Computed values

Formula	Case	Theory	Result
silicon (100)-(2×1) with a single hydrogen on each dimer atom	etch step (*Si)2(*SiH)SiH + F2(g) → (*Si)2SiHF + *SiHF (F2 breaking the Si-Si dimer bond; doped with P; P in place of a subsurface Si, two bonds from the site), 1.18 nm² slab cell	r2SCAN+rVV10	length of the new Si-F bond in the product (shorter of two) 1.60 Å; length of the new Si-F bond in the product (longer of two) 1.60 Å
α-cristobalite SiO₂(101) surface with 4.9 single silanols/nm²	etch step (*NH)(*O)2SiF + CH3F(g) → (*NH)(*O)SiF2 + *OCH3 (CH3F breaking the Si-O back bond; NH in place of one of the site's O neighbours), A_cell = 1.63 nm²	r2SCAN+rVV10	d(Si–F) of the new bond in the product 1.60 Å; d(O–C) of the new bond in the product 1.44 Å